Computed values

We ran HSE on the Mo-Ru-Rh-Co compound Mo₄Ru₅Rh₃Co₄ (Fmm2) and found that its calculated band gap is 0.00 eV. We ran HISS on a (100)-oriented surface of bismuth cuprate (Bi₂CuO₄) (I4/mmm) (9.8-Å-thick slab) (remark: doubtful: it includes the strain energy of another functional's geometry) and found that its E_surf is 0.65 J m⁻².